Relaxed structures from a DFT study of an O vacancy near the interface of GeO2 on Ge(111)

They can include metastable forms and reference structures, such as a clean host or a free molecule. Learned potentials proposed many of the starting structures, and made any amorphous part.

A periodic cell (Ge119H4O63), relaxed in HSE06:
186
Lattice="12.0419 0 0 -2.007 10.4286 0 0.332 0.7601 27.855" pbc="T T T"
Ge 4.206 0.217 0.802
Ge 6.187 3.69 0.81
Ge 4.111 7.224 0.873
Ge 11.924 0.303 0.988
Ge 2.095 3.628 0.964
Ge -0.008 7.164 0.976
Ge 10.098 3.761 1.134
Ge 8.148 0.244 1.179
Ge 8.177 7.275 1.203
Ge 0.032 9.565 1.497
Ge 4.16 2.531 1.646
Ge 2.094 6.028 1.609
Ge 6.101 6.032 1.623
Ge 0.066 2.58 1.838
Ge 4.094 9.475 1.797
Ge 8.095 2.582 1.862
Ge 10.111 6.04 1.984
Ge 8.09 9.53 2.053
Ge 4.138 2.538 4.135
Ge 2.092 6.026 4.103
Ge 6.114 6.016 4.122
Ge 0.084 9.534 4.065
Ge 4.107 9.504 4.244
Ge 0.098 2.561 4.273
Ge 8.104 2.587 4.299
Ge 10.132 6.024 4.394
Ge 8.121 9.513 4.442
Ge 4.095 4.866 4.948
Ge 2.119 1.39 5.002
Ge 2.063 8.342 4.975
Ge 6.102 1.394 5.059
Ge 10.117 1.435 5.109
Ge 0.134 4.873 5.075
Ge 8.069 4.899 5.107
Ge 6.081 8.299 5.073
Ge 10.169 8.368 5.109
Ge 4.1 4.86 7.417
Ge 2.119 1.387 7.482
Ge 6.118 1.402 7.508
Ge 10.126 1.427 7.539
Ge 0.135 4.858 7.518
Ge 2.086 8.337 7.465
Ge 6.095 8.31 7.526
Ge 8.08 4.891 7.556
Ge 10.148 8.351 7.569
Ge 4.117 0.231 8.296
Ge 12.129 0.257 8.326
Ge 2.139 3.701 8.337
Ge 6.058 3.718 8.337
Ge 10.12 3.756 8.306
Ge 4.074 7.146 8.31
Ge 0.106 7.162 8.34
Ge 6.115 10.645 8.296
Ge 8.103 7.198 8.397
Ge 10.12 3.762 10.742
Ge 6.137 10.646 10.741
Ge 2.141 10.663 10.747
Ge 2.163 3.712 10.815
Ge 6.047 3.711 10.799
Ge 0.105 7.144 10.783
Ge 4.095 7.128 10.78
Ge 10.123 10.694 10.776
Ge 8.088 7.184 10.883
Ge 0.111 9.495 11.436
Ge 0.092 2.618 11.52
Ge 8.092 2.563 11.45
Ge 4.134 9.455 11.517
Ge 2.095 6.02 11.707
Ge 6.056 5.992 11.735
Ge 10.123 6.044 11.665
Ge 8.124 9.524 11.665
Ge 4.106 2.491 11.751
Ge 0.119 9.454 13.827
Ge 8.108 2.588 13.853
Ge 0.114 2.655 13.947
Ge 4.192 9.426 13.947
Ge 10.104 6.008 14.137
Ge 2.048 6.051 14.211
Ge 8.148 9.531 14.154
Ge 4.101 2.409 14.291
Ge 6.019 5.91 14.253
Ge 1.934 1.259 14.73
Ge 10.119 1.525 14.656
Ge 6.27 1.269 14.771
Ge 8.102 4.802 14.84
Ge 10.215 8.367 14.785
Ge 2.123 8.472 14.788
Ge 6.157 8.279 14.899
Ge 0.042 4.879 15.027
Ge 3.913 4.716 15.11
O 10.014 2.161 16.328
H 8.261 4.611 16.345
O 6.939 0.743 16.352
O 1.227 1.014 16.361
O 10.636 8.544 16.525
O 2.117 9.057 16.497
O 6.34 8.295 16.688
O 3.539 4.318 16.808
Ge -1.296 10.08 17.329
O 3.902 7.13 17.39
Ge 0.355 5.215 17.521
O 6.226 5.6 17.644
O 1.099 6.809 17.584
Ge 5.579 7.216 17.821
Ge 2.393 7.919 17.796
Ge 10.261 1.493 17.897
O 9.107 10.404 17.861
Ge 7.074 1.287 17.986
O 6.337 2.863 17.972
Ge 2.506 4.076 18.222
O 10.879 5.601 18.329
O 2.705 2.364 18.539
O 8.694 1.296 18.625
O -0.151 10.019 18.643
O 11.296 2.628 18.753
Ge 6.737 4.355 18.753
O 4.211 10.568 18.944
O 8.458 4.412 18.987
O 8.645 7.214 19.312
Ge 9.544 5.709 19.423
O 2.438 8.504 19.427
O 5.834 7.709 19.465
Ge 2.349 1.003 19.556
O 3.27 4.946 19.573
Ge 3.095 9.968 20.11
O 5.983 4.362 20.319
Ge 7.368 7.896 20.294
O 3.794 0.636 20.44
Ge 11.762 2.464 20.439
O 7.593 9.611 20.386
O 1.034 1.351 20.641
Ge 4.356 4.638 20.888
O 0.295 4.016 20.961
O 10.001 5.556 21.087
O 10.339 1.891 21.249
O 3.944 9.691 21.586
O 0.498 6.71 21.691
Ge 7.822 10.712 21.703
O 7.231 7.041 21.817
O 3.849 3.281 21.861
Ge -0.519 5.278 21.89
O 4.493 6.03 21.921
O 0.295 9.518 22.559
O 9.17 10.02 22.569
O 6.36 10.858 22.622
Ge 5.864 6.622 22.821
Ge 0.853 7.893 22.909
Ge 3.899 9.04 23.195
H 11.294 4.873 23.324
O 2.536 7.955 23.304
O 2.046 1.817 23.413
H 8.559 0.693 23.531
Ge 3.347 2.973 23.488
O 5.291 8.074 23.589
Ge 0.043 10.585 23.928
O 6.328 5.413 24.029
O 2.731 4.436 24.217
O -0.09 7.455 24.316
Ge 9.14 9.8 24.276
O 3.973 10.293 24.415
O 4.629 2.367 24.52
O 8.715 8.146 24.53
O -1.349 10.23 24.882
O 7.977 10.906 24.954
O 1.285 10.32 25.123
Ge 4.777 0.784 25.274
O 9.973 3.118 25.758
Ge 2.901 5.066 25.827
Ge 6.149 5.475 25.775
Ge 0.415 6.791 25.828
O -0.16 5.148 25.915
O 9.201 5.784 25.874
O 2.139 6.626 25.948
Ge 8.462 7.341 26.035
O 4.503 5.508 26.288
O 6.766 7.028 26.288
Ge 10.125 1.491 26.365
Ge 10.33 4.63 26.569
O 6.821 4.282 26.88
O 5.123 0.969 26.955
O 2.336 3.984 27.065
O -0.136 7.816 27.102
O 11.666 1.313 27.168
H 4.425 8.136 27.211
O 8.718 1.018 27.269
O 8.919 8.379 27.339

A periodic cell (Ge119H4O63, charge -2), relaxed in HSE06:
186
Lattice="12.0419 0 0 -2.007 10.4286 0 0.332 0.7601 27.855" pbc="T T T"
Ge 4.184 0.173 0.81
Ge 6.181 3.653 0.783
Ge 2.096 3.585 0.921
Ge 4.106 7.182 0.86
Ge 11.911 0.248 0.989
Ge -0.006 7.114 0.986
Ge 10.093 3.701 1.102
Ge 8.13 0.207 1.185
Ge 8.181 7.221 1.184
Ge 0.021 9.511 1.506
Ge 4.156 2.49 1.631
Ge 2.095 5.974 1.603
Ge 6.098 5.989 1.608
Ge 0.069 2.531 1.811
Ge 4.08 9.428 1.793
Ge 8.083 2.543 1.853
Ge 10.109 5.974 1.964
Ge 8.073 9.473 2.043
Ge 4.139 2.481 4.12
Ge 2.094 5.954 4.097
Ge 6.114 5.958 4.105
Ge 0.084 9.465 4.059
Ge 0.101 2.493 4.249
Ge 4.104 9.44 4.235
Ge 8.1 2.527 4.285
Ge 10.128 5.943 4.367
Ge 8.117 9.443 4.43
Ge 4.103 4.805 4.943
Ge 2.124 1.322 4.984
Ge 2.066 8.27 4.967
Ge 6.101 1.329 5.05
Ge 10.115 1.369 5.09
Ge 0.13 4.798 5.066
Ge 8.063 4.833 5.096
Ge 6.077 8.235 5.07
Ge 10.169 8.284 5.077
Ge 4.111 4.789 7.411
Ge 2.127 1.302 7.458
Ge 6.121 1.325 7.5
Ge 10.126 1.344 7.52
Ge 0.129 4.763 7.508
Ge 8.079 4.809 7.539
Ge 2.096 8.247 7.453
Ge 6.097 8.23 7.522
Ge 10.157 8.244 7.525
Ge 2.149 3.617 8.307
Ge 6.064 3.637 8.34
Ge 10.106 3.667 8.311
Ge 0.117 7.067 8.32
Ge 4.082 7.068 8.329
Ge 2.116 10.569 8.281
Ge 6.117 10.565 8.298
Ge 10.126 10.574 8.258
Ge 8.111 7.113 8.379
Ge 2.143 10.561 10.73
Ge 10.129 10.556 10.687
Ge 2.159 3.606 10.771
Ge 6.049 3.621 10.803
Ge 10.106 3.653 10.751
Ge 0.131 7.022 10.759
Ge 4.093 7.031 10.809
Ge 6.143 10.552 10.751
Ge 8.115 7.07 10.858
Ge 0.096 2.46 11.401
Ge 0.108 9.376 11.391
Ge 8.07 2.455 11.507
Ge 4.136 9.372 11.542
Ge 8.149 9.408 11.63
Ge 4.099 2.39 11.718
Ge 2.101 5.888 11.731
Ge 6.082 5.909 11.735
Ge 10.152 5.948 11.663
Ge 0.152 2.609 13.783
Ge 0.16 9.329 13.778
Ge 8.094 2.447 13.935
Ge 4.198 9.334 13.985
Ge 10.296 5.815 14.121
Ge 8.223 9.416 14.117
Ge 4.089 2.331 14.245
Ge 1.992 5.807 14.235
Ge 6.089 5.814 14.25
Ge 10.202 1.422 14.531
Ge 1.915 1.159 14.602
Ge 2.129 8.237 14.688
Ge 8.207 4.733 14.786
Ge 6.206 8.212 14.839
Ge 10.278 8.204 14.759
Ge 6.19 1.165 14.889
Ge 4.006 4.635 15.092
Ge 0.079 4.592 15.329
O 1.22 0.953 16.249
O 10.093 2.074 16.198
H 8.374 4.606 16.295
O 1.872 8.805 16.375
O 10.664 8.483 16.534
O 6.437 0.706 16.618
O 6.32 8.443 16.624
O 3.905 4.254 16.796
O 3.92 7.166 17.282
Ge -1.271 10.068 17.285
O 6.766 3.19 17.637
O 6.405 5.838 17.564
Ge 0.064 6.467 17.61
Ge 10.264 1.461 17.793
Ge 5.58 7.352 17.762
Ge 2.561 8.133 17.834
O 9.142 10.388 17.85
Ge 7.019 1.523 18.04
Ge 2.519 4.08 18.04
O 8.679 1.18 18.432
O 2.985 2.321 18.517
O 1.336 7.246 18.645
O -0.138 10.043 18.602
O 11.17 2.664 18.681
Ge 6.88 4.576 18.659
O 3.313 9.316 18.832
O 8.573 4.739 19.026
O 10.996 6.196 18.96
O 5.745 7.795 19.435
Ge 2.373 1.057 19.492
O 3.357 4.9 19.5
O 6.217 1.29 19.573
O 8.601 7.543 19.562
Ge 9.482 6.042 19.729
O 6.098 4.469 20.208
Ge 3.235 10.411 20.162
Ge 11.707 2.55 20.335
Ge 7.18 8.109 20.374
O 1.002 1.461 20.511
O 7.21 9.835 20.468
O 1.624 10.894 20.571
Ge 4.444 4.639 20.77
O 0.17 4.1 20.914
O 10.324 2.01 21.258
O 9.832 5.664 21.397
O 3.979 9.719 21.575
O 0.419 6.744 21.733
Ge 7.663 10.909 21.742
O 4.097 3.279 21.853
Ge -0.588 5.301 21.942
O 4.476 6.013 21.871
O 7.104 7.219 21.881
O 8.969 10.035 22.521
O 0.099 9.543 22.568
O 8.284 0.753 22.747
Ge 5.76 6.655 22.83
Ge 0.739 7.953 22.91
Ge 3.822 9.098 23.181
O 2.113 1.909 23.304
O 2.422 8.072 23.282
Ge 3.441 3.037 23.423
H 11.396 4.825 23.375
H 8.545 0.846 23.672
O 5.142 8.065 23.652
Ge -0.014 10.702 23.866
O 6.271 5.435 24.018
O 2.803 4.493 24.164
Ge 9.088 9.828 24.22
O -0.141 7.498 24.36
O 3.902 10.336 24.414
O 8.835 8.144 24.518
O 4.615 2.429 24.584
O -1.457 10.47 24.783
O 7.882 10.816 25.006
O 1.195 10.404 25.092
Ge 4.712 0.819 25.276
O 10.004 3.074 25.721
Ge 2.929 5.074 25.794
Ge 6.148 5.494 25.761
O 9.212 5.75 25.848
Ge 0.417 6.782 25.82
O -0.144 5.132 25.92
O 2.142 6.623 25.919
Ge 8.51 7.328 25.999
O 6.805 7.041 26.243
O 4.511 5.537 26.317
Ge 10.104 1.453 26.366
Ge 10.34 4.59 26.538
O 6.823 4.284 26.851
O 5.076 0.922 26.961
O 2.357 3.97 27.013
O -0.121 7.793 27.111
O 11.637 1.262 27.175
H 4.415 8.103 27.199
O 8.681 1.044 27.275
O 8.952 8.337 27.331

A periodic cell (Ge119H4O63, charge -1, net moment 1 μB), relaxed in HSE06:
186
Lattice="12.0419 0 0 -2.007 10.4286 0 0.332 0.7601 27.855" pbc="T T T"
Ge 4.226 0.218 0.777
Ge 6.201 3.686 0.803
Ge 4.123 7.221 0.868
Ge 11.947 0.297 0.977
Ge 2.11 3.619 0.951
Ge 0.008 7.163 0.971
Ge 10.112 3.756 1.132
Ge 8.162 0.238 1.164
Ge 8.192 7.274 1.195
Ge 0.062 9.564 1.486
Ge 4.175 2.524 1.641
Ge 2.108 6.021 1.601
Ge 6.115 6.031 1.62
Ge 0.083 2.573 1.834
Ge 4.106 9.474 1.787
Ge 8.107 2.574 1.856
Ge 10.126 6.04 1.978
Ge 8.108 9.531 2.043
Ge 0.087 9.552 4.045
Ge 4.14 2.552 4.126
Ge 2.095 6.036 4.093
Ge 6.119 6.033 4.117
Ge 4.111 9.513 4.231
Ge 0.107 2.57 4.269
Ge 8.107 2.588 4.292
Ge 10.133 6.034 4.388
Ge 8.133 9.524 4.433
Ge 4.104 4.881 4.937
Ge 2.131 1.398 4.992
Ge 6.104 1.399 5.044
Ge 2.068 8.352 4.958
Ge 10.127 1.442 5.098
Ge 0.14 4.884 5.063
Ge 8.074 4.903 5.094
Ge 6.092 8.316 5.062
Ge 10.184 8.375 5.098
Ge 4.101 4.874 7.409
Ge 2.121 1.397 7.474
Ge 6.121 1.409 7.495
Ge 10.128 1.435 7.53
Ge 0.138 4.87 7.509
Ge 8.083 4.904 7.544
Ge 2.086 8.346 7.453
Ge 6.099 8.318 7.516
Ge 10.148 8.357 7.558
Ge 4.119 0.238 8.288
Ge 12.131 0.263 8.319
Ge 2.141 3.712 8.332
Ge 6.06 3.727 8.325
Ge 10.122 3.767 8.298
Ge 0.107 7.173 8.335
Ge 4.076 7.157 8.305
Ge 6.117 10.653 8.29
Ge 8.108 7.21 8.391
Ge 10.118 3.776 10.737
Ge 2.138 10.671 10.74
Ge 6.139 10.655 10.738
Ge 2.164 3.726 10.813
Ge 6.043 3.721 10.789
Ge 4.096 7.139 10.776
Ge 0.101 7.151 10.78
Ge 10.12 10.705 10.77
Ge 8.081 7.195 10.878
Ge 8.091 2.575 11.439
Ge 0.109 9.503 11.427
Ge 0.094 2.631 11.512
Ge 4.135 9.464 11.508
Ge 4.109 2.501 11.744
Ge 2.098 6.033 11.703
Ge 6.057 5.993 11.732
Ge 10.119 6.055 11.661
Ge 8.13 9.532 11.66
Ge 8.101 2.609 13.841
Ge 0.112 9.472 13.82
Ge 0.106 2.674 13.938
Ge 4.184 9.446 13.937
Ge 10.087 6.027 14.129
Ge 8.138 9.551 14.145
Ge 6.003 5.925 14.244
Ge 2.044 6.069 14.202
Ge 4.091 2.432 14.278
Ge 1.927 1.278 14.725
Ge 10.111 1.546 14.653
Ge 6.263 1.289 14.759
Ge 8.088 4.82 14.836
Ge 10.206 8.386 14.777
Ge 2.116 8.49 14.785
Ge 6.148 8.296 14.887
Ge 0.033 4.903 15.01
Ge 3.905 4.732 15.116
O 6.941 0.759 16.342
O 10.009 2.18 16.332
H 8.244 4.62 16.342
O 1.229 1.032 16.365
O 10.628 8.559 16.522
O 2.112 9.069 16.502
O 6.327 8.31 16.683
O 3.528 4.317 16.815
Ge -1.298 10.094 17.323
O 3.892 7.131 17.394
Ge 0.342 5.228 17.503
O 6.224 5.615 17.643
O 1.084 6.822 17.609
Ge 5.57 7.229 17.812
Ge 2.384 7.927 17.794
Ge 10.256 1.505 17.895
O 9.108 10.42 17.869
Ge 7.073 1.298 17.974
O 6.336 2.874 17.966
Ge 2.486 4.087 18.22
O 10.867 5.604 18.325
O 8.689 1.303 18.626
O 2.703 2.378 18.558
O -0.156 10.028 18.643
Ge 6.731 4.366 18.748
O 11.285 2.639 18.761
O 4.2 10.582 18.93
O 8.448 4.421 19.002
O 8.644 7.227 19.306
Ge 9.539 5.72 19.419
O 2.438 8.51 19.428
O 5.828 7.721 19.457
Ge 2.344 1.009 19.559
O 3.252 4.965 19.57
Ge 3.094 9.977 20.101
O 5.97 4.368 20.31
Ge 7.362 7.903 20.284
O 3.789 0.636 20.443
Ge 11.757 2.467 20.442
O 7.587 9.617 20.389
O 1.027 1.352 20.645
Ge 4.343 4.647 20.876
O 0.291 4.016 20.974
O 10.001 5.571 21.083
O 10.337 1.893 21.258
O 3.958 9.705 21.57
O 0.503 6.712 21.684
Ge 7.827 10.712 21.709
O 3.835 3.285 21.84
O 7.231 7.035 21.8
Ge -0.523 5.287 21.89
O 4.49 6.032 21.917
O 0.306 9.519 22.55
O 9.182 10.016 22.562
O 6.371 10.855 22.636
Ge 5.868 6.617 22.811
Ge 0.865 7.895 22.901
Ge 3.913 9.046 23.177
H 11.286 4.89 23.325
O 2.55 7.959 23.281
O 2.049 1.817 23.406
H 8.579 0.673 23.548
Ge 3.348 2.976 23.472
O 5.303 8.076 23.571
Ge 0.058 10.586 23.921
O 6.338 5.407 24.012
O 2.735 4.437 24.201
O -0.076 7.458 24.307
Ge 9.157 9.795 24.272
O 3.992 10.298 24.393
O 4.644 2.369 24.482
O 8.733 8.141 24.519
O -1.33 10.223 24.875
O 7.997 10.906 24.942
O 1.309 10.325 25.106
Ge 4.801 0.794 25.254
O 9.994 3.118 25.74
Ge 2.909 5.064 25.815
Ge 6.163 5.471 25.762
Ge 0.425 6.79 25.822
O -0.15 5.147 25.897
O 9.217 5.78 25.859
O 2.15 6.626 25.925
Ge 8.477 7.336 26.026
O 4.513 5.512 26.259
O 6.778 7.028 26.26
Ge 10.145 1.493 26.357
Ge 10.344 4.626 26.566
O 5.16 0.993 26.926
O 6.833 4.279 26.864
O 2.35 3.976 27.045
O -0.123 7.816 27.091
O 8.732 1.022 27.249
O 11.687 1.314 27.152
H 4.439 8.133 27.204
O 8.929 8.38 27.324

A periodic cell (Ge238H8O127, charge +2), relaxed in HSE06:
373
Lattice="10.0349 10.4286 0 -14.0489 10.4286 0 0.332 0.7601 27.855" pbc="T T T"
Ge -9.857 10.644 0.825
Ge 2.198 10.62 0.808
Ge 4.173 14.115 0.824
Ge -7.941 7.222 0.871
Ge 4.104 7.216 0.882
Ge -7.855 14.119 0.853
Ge -0.129 0.294 0.975
Ge 2.096 3.625 0.969
Ge -0.017 7.152 0.991
Ge -2.138 10.731 0.987
Ge 0.085 14.052 0.955
Ge -2.021 17.583 0.97
Ge -1.948 3.755 1.143
Ge -3.949 14.187 1.115
Ge -3.873 7.274 1.225
Ge -5.916 10.67 1.18
Ge 6.129 10.657 1.169
Ge -5.869 17.709 1.2
Ge -12.017 9.555 1.483
Ge 0.025 9.557 1.487
Ge -5.945 6.032 1.622
Ge 2.094 6.023 1.611
Ge 2.152 12.945 1.633
Ge -7.939 16.468 1.627
Ge 0.087 16.451 1.598
Ge -9.885 12.959 1.659
Ge 0.068 2.569 1.83
Ge -7.95 9.469 1.802
Ge 4.096 9.462 1.811
Ge -1.937 13.006 1.833
Ge -5.934 13.005 1.872
Ge 6.09 12.996 1.857
Ge -1.934 6.034 1.996
Ge -3.935 16.462 1.975
Ge -3.957 9.533 2.058
Ge 8.088 9.531 2.053
Ge -11.965 9.513 4.047
Ge -5.944 6.005 4.117
Ge 2.085 6.01 4.102
Ge 0.075 9.519 4.06
Ge 2.12 12.947 4.129
Ge -9.917 12.956 4.142
Ge -7.935 16.436 4.123
Ge 0.077 16.437 4.092
Ge -7.939 9.489 4.245
Ge 0.086 2.538 4.269
Ge 4.103 9.486 4.253
Ge -5.938 12.999 4.306
Ge -1.912 12.975 4.27
Ge 6.087 12.992 4.295
Ge -1.923 6.009 4.399
Ge -3.929 9.504 4.446
Ge 8.115 9.496 4.441
Ge -3.921 16.433 4.381
Ge 4.099 4.861 4.939
Ge 2.083 15.279 4.938
Ge -9.978 8.325 4.958
Ge 2.062 8.328 4.967
Ge -11.931 11.796 4.981
Ge -7.941 11.81 5.049
Ge 0.111 11.801 5.003
Ge -3.983 4.882 5.09
Ge 0.128 4.857 5.058
Ge -5.958 8.287 5.069
Ge 6.084 8.287 5.075
Ge -1.875 8.358 5.101
Ge 4.09 11.807 5.056
Ge 8.102 11.843 5.111
Ge -3.922 11.852 5.119
Ge -5.974 15.314 5.101
Ge -1.873 15.289 5.064
Ge -3.877 18.778 5.084
Ge 4.098 4.846 7.404
Ge -9.964 8.307 7.445
Ge 2.077 15.267 7.408
Ge 0.118 4.834 7.497
Ge -3.986 4.87 7.534
Ge -5.958 8.292 7.52
Ge 2.075 8.312 7.457
Ge 6.088 8.287 7.524
Ge -11.939 11.777 7.454
Ge -7.935 11.805 7.495
Ge -3.921 11.835 7.549
Ge 0.104 11.79 7.49
Ge 4.095 11.804 7.506
Ge 8.095 11.816 7.546
Ge -5.966 15.298 7.546
Ge -1.879 15.266 7.506
Ge -3.903 18.741 7.539
Ge -1.904 8.334 7.561
Ge -1.941 3.733 8.259
Ge 2.135 3.671 8.271
Ge -7.97 7.127 8.296
Ge 0.098 7.138 8.32
Ge 4.07 7.133 8.304
Ge -9.932 10.627 8.267
Ge -5.924 10.628 8.286
Ge 2.108 10.627 8.301
Ge 6.09 10.612 8.315
Ge 10.119 10.644 8.289
Ge -1.917 10.661 8.343
Ge -7.984 14.126 8.306
Ge 0.124 14.111 8.33
Ge 4.04 14.125 8.321
Ge -3.922 14.168 8.306
Ge -1.898 17.567 8.33
Ge -3.939 7.178 8.374
Ge -5.941 17.608 8.376
Ge 2.157 3.649 10.732
Ge -1.965 3.723 10.689
Ge -9.907 10.611 10.714
Ge -5.909 10.623 10.729
Ge -3.928 14.174 10.744
Ge -3.937 21.045 10.733
Ge -7.957 7.11 10.765
Ge 0.092 7.114 10.768
Ge 4.094 7.11 10.779
Ge 2.13 10.615 10.758
Ge 6.086 10.592 10.773
Ge -1.925 10.659 10.799
Ge -7.995 14.108 10.758
Ge 0.136 14.118 10.808
Ge 4.016 14.11 10.781
Ge -1.9 17.539 10.776
Ge -3.975 7.169 10.861
Ge -5.954 17.592 10.855
Ge 0.071 2.563 11.359
Ge -11.927 9.457 11.439
Ge -5.947 12.971 11.429
Ge 6.061 12.954 11.421
Ge -7.9 9.435 11.511
Ge 0.112 9.455 11.467
Ge -1.917 13.019 11.535
Ge 2.089 5.946 11.61
Ge -1.931 6.003 11.609
Ge 4.091 9.406 11.629
Ge -5.988 5.969 11.701
Ge -3.927 9.5 11.675
Ge 8.108 9.499 11.655
Ge -9.936 12.879 11.66
Ge 2.082 12.885 11.719
Ge -7.972 16.393 11.675
Ge 0.098 16.428 11.706
Ge -3.923 16.464 11.663
Ge 0.061 2.505 13.769
Ge -11.92 9.419 13.839
Ge -5.946 12.997 13.827
Ge 6.039 12.967 13.819
Ge -7.855 9.411 13.944
Ge 0.108 9.394 13.868
Ge -1.913 13.046 13.965
Ge 2.111 5.929 14.117
Ge -2.034 6 14.104
Ge 4.109 9.347 14.113
Ge 8.117 9.502 14.147
Ge -3.948 16.448 14.136
Ge -6.032 5.903 14.207
Ge -3.939 9.507 14.169
Ge -9.939 12.803 14.169
Ge 2.057 12.809 14.243
Ge -7.963 16.336 14.171
Ge 0.053 16.469 14.211
Ge 0.017 4.781 14.606
Ge -12.101 11.693 14.632
Ge 8.06 11.926 14.622
Ge -7.781 11.694 14.742
Ge -3.95 11.932 14.682
Ge -3.991 4.744 14.828
Ge -1.865 8.354 14.798
Ge -9.899 8.459 14.811
Ge -0.082 11.649 14.755
Ge 4.21 11.678 14.783
Ge -5.918 15.202 14.831
Ge -3.848 18.818 14.816
Ge -5.914 8.249 14.934
Ge 6.16 8.236 14.933
Ge 2.027 8.253 14.874
Ge 4.056 4.668 14.963
Ge 1.952 15.118 15.036
Ge -1.962 15.31 14.98
O -12.9 11.598 16.243
O -1.962 2.254 16.274
H -3.838 4.598 16.339
O -4.068 12.564 16.347
H -5.828 15.034 16.342
O -7.137 11.329 16.363
O 4.949 11.311 16.378
O -0.731 11.394 16.404
O -1.464 8.502 16.542
O -9.815 9.081 16.503
O -3.502 19.13 16.562
O 1.67 8.218 16.656
O 6.443 8.174 16.711
O -5.785 8.252 16.722
O -10.19 14.584 16.685
O 1.806 14.715 16.766
O 4.051 6.968 17.322
Ge -1.321 10.04 17.349
Ge -3.296 20.69 17.282
Ge -1.749 15.768 17.403
Ge -0.23 4.724 17.524
O -0.914 17.299 17.48
O -8.186 7.069 17.594
O -5.779 5.61 17.798
Ge -9.669 7.959 17.84
O -7.696 15.913 17.787
Ge 5.715 7.101 17.869
Ge -6.492 7.207 17.925
Ge 2.464 7.35 17.926
O -2.953 10.395 17.864
Ge -3.814 11.91 17.926
Ge 8.226 12.081 17.876
O 1.748 5.63 18.012
O 9.221 10.676 18.041
Ge -7.003 11.68 18.043
Ge 5.023 11.713 18.051
Ge 3.042 4.34 18.182
O 4.29 13.278 18.226
Ge 0.985 14.268 18.221
O -0.716 14.6 18.211
O -3.218 16.182 18.248
O -7.79 13.21 18.336
O 1.177 12.547 18.443
O 2.264 2.83 18.545
O -1.125 5.865 18.473
O -12.05 10.291 18.462
O -5.379 11.694 18.648
O 6.685 11.811 18.612
O -0.79 2.977 18.655
O -0.172 9.938 18.653
O 4.209 10.405 18.845
O -2.836 13.066 18.779
O -3.481 4.476 18.939
O -7.799 10.39 18.874
Ge -7.161 14.709 18.94
Ge 4.81 14.797 18.888
O -5.435 14.754 18.983
O -5.477 17.588 19.314
O -3.42 7.312 19.375
O 2.52 8.181 19.436
Ge -11.675 11.709 19.404
Ge -4.473 16.15 19.423
O 3.899 4.976 19.532
Ge -2.54 5.828 19.529
O 5.835 7.687 19.494
O -6.221 7.783 19.538
O -9.779 8.614 19.454
Ge 0.484 11.33 19.49
O 1.666 15.171 19.551
Ge 3.163 9.715 20.049
Ge -9.019 10.068 20.056
O -10.133 11.428 20.119
O 7.607 9.635 20.319
Ge -6.679 18.348 20.325
Ge -0.237 2.611 20.373
Ge -4.694 8.006 20.36
O -4.442 9.711 20.412
O 1.823 10.745 20.435
Ge -2.179 12.959 20.395
O 1.033 1.451 20.504
O -0.776 11.94 20.509
O 4.252 14.829 20.535
O -7.701 14.853 20.597
O 0.309 4.139 20.945
O 8.348 12.355 21.006
O -1.66 14.49 21.007
Ge 2.574 14.992 21.014
Ge -9.364 15.083 21.059
O -4.001 16.048 21.078
O -2.071 5.581 21.17
O -3.526 12.358 21.318
O 4.076 9.483 21.497
O -8.315 9.911 21.621
Ge 7.852 10.774 21.601
O 0.462 6.798 21.699
Ge -4.164 10.8 21.738
O -1.482 17.177 21.69
Ge -0.517 5.359 21.938
O -4.779 7.114 21.861
O -10.095 13.758 21.898
Ge -2.495 15.742 21.907
O 2.536 16.453 21.948
O -6.761 17.632 21.913
O 4.621 6.08 22.026
O 2.02 13.643 21.96
O -11.675 9.572 22.523
O 9.176 10.117 22.52
O 6.386 11.001 22.494
O 0.257 9.565 22.611
O -2.876 9.999 22.599
O -5.661 11.01 22.585
Ge -6.161 6.698 22.849
Ge 5.962 6.729 22.943
Ge 0.836 7.954 22.947
Ge -1.126 18.361 22.9
Ge 3.907 9.05 23.181
Ge -8.178 9.129 23.175
O -9.477 7.974 23.303
O 2.529 7.99 23.303
O -11.944 12.281 23.332
H -2.755 15.372 23.344
H -0.696 4.893 23.359
H 6.567 11.261 23.407
O 0.064 12.281 23.439
O -6.737 8.208 23.485
H -5.504 11.233 23.512
Ge -10.659 13.44 23.515
Ge 1.374 13.421 23.558
O 5.297 8.139 23.71
Ge -11.975 10.63 23.892
Ge 0.031 10.63 23.983
O -5.712 5.499 24.066
O -7.608 15.911 24.092
O 2.748 4.469 24.221
Ge 9.132 9.861 24.231
O 0.754 14.915 24.208
O -0.091 7.455 24.338
Ge -2.908 9.817 24.311
O 3.927 10.409 24.274
O -2.084 17.961 24.309
O -8.071 10.339 24.431
O -5.337 18.637 24.521
O -3.316 8.16 24.566
O -9.404 12.846 24.577
O 2.589 12.851 24.683
O -3.357 20.727 24.813
O -1.366 10.282 24.927
O 7.966 10.957 24.911
O -4.084 10.924 24.961
O -10.766 10.378 25.121
O 1.281 10.333 25.163
Ge -9.269 11.246 25.304
Ge 2.773 11.217 25.303
O -4.096 13.57 25.75
O -2.09 3.127 25.771
Ge 2.929 5.09 25.838
Ge -5.897 5.515 25.812
Ge 0.417 6.779 25.846
Ge 0.894 15.531 25.831
Ge -7.851 15.942 25.833
Ge -1.601 17.247 25.809
O -0.162 5.137 25.911
O -2.842 5.793 25.896
O -2.179 15.603 25.866
O -4.841 16.26 25.866
O 0.123 17.086 25.941
O 2.144 6.638 25.961
Ge -5.562 17.827 26.035
Ge -3.568 7.356 26.069
O 4.532 5.545 26.279
O -5.267 7.058 26.337
O 2.488 15.984 26.312
O -7.253 17.504 26.338
Ge -3.946 11.945 26.368
Ge 8.103 11.922 26.359
Ge -3.721 15.085 26.547
Ge -1.715 4.634 26.582
O -7.202 14.732 26.924
O 4.802 14.724 26.89
O 3.177 11.277 26.98
O -8.924 11.396 26.985
O 2.367 3.995 27.064
O -0.151 7.791 27.12
O 0.317 14.435 27.05
O -2.164 18.243 27.1
O -0.389 1.299 27.154
H -7.628 8.142 27.21
H 4.418 8.127 27.22
O -2.408 11.768 27.177
O 6.703 11.421 27.259
O -5.353 11.468 27.271
O -5.101 18.85 27.348
O -3.105 8.391 27.37
